Calculated properties

formula, symmetry, method, calculated VBM–CBM gap [eV]
NbMoN, P4/nmm, HSE12+SOC, 0.00